## amorphous Ga-Zn oxide (Ga:Zn = 1:5), metal with the most spin at an O vacancy (charge +1)
HSE06 on r2SCAN geometries results
remark: not checked against measurements; a learned potential made the glass; this method's Ga and In couplings were 30 to 70% too small in two measured radicals; the isotropic part lacks core polarization; such forms are almost never the stable ones; some sites aren't minima in HSE06; some sites have a separate and much higher structure than the next lower charge's
isotropic ⁶⁹Ga hyperfine coupling, mean over 17 sites where that is Ga: 1408 MHz
minimum ⁶⁹Ga A_iso over 17 sites where that is Ga: 503 MHz
max. A_iso(⁶⁹Ga) of 17 sites where that is Ga: 2111 MHz
scatter (1σ) of the isotropic ⁶⁹Ga hyperfine coupling over 17 sites where that is Ga: 538 MHz

## amorphous-phase Ga2O3, Ga atom (neighbours O at 1.86, 1.88, 1.89 and 1.92 Å; nearest metal Ga at 2.99 Å; 3.99 Å from the defect) at an O vacancy with one H 3.0 Å away (charge 0; as H on metal; the missing O was bonded to 3 Ga; the metals nearest to the vacant site are Ga at 1.2 Å, Ga at 1.8 Å, Ga at 2.5 Å, Ga at 3.1 Å and Ga at 3.2 Å)
r2SCAN meta-GGA results
remark: not checked against measurements; a learned potential made the glass; this method's Ga and In couplings were 30 to 70% too small in two measured radicals; the isotropic part lacks core polarization; this form is never the stable one in HSE06
isotropic average Tr(A)/3 of the ⁶⁹Ga hyperfine tensor: 42.5 MHz
smallest-magnitude principal value of the ⁶⁹Ga hyperfine tensor: 40.2 MHz
⁶⁹Ga hyperfine principal value (intermediate in magnitude): 41.1 MHz
⁶⁹Ga HFC tensor principal value of greatest magnitude: 46.1 MHz